1. PtAl (space group No. 198), added Al atom, in a Pt site, the original Pt pushed off it: PBEsol + defect scattering theory (remark: not checked against measurements; only the initial slope, as a whole at.% may add far less; may not be converged with the cell's size; a host atom left its site as it relaxed) residual resistivity increase per at.% of defects, dilute limit 66.3 μΩ cm per at.%